DFT results

Crystal; Symmetry; System; Functional; Result
NiCuSn2; Pmma; neutral Ni vacancy, 32-atom cell; HSE12; density of states within about 0.4 eV of the Fermi energy 0.333 states/eV per atom
ZrP2O6F2; P-3m1; sheet, 1 layer; vdW-DF2; energy of cleavage 0.4 J/m2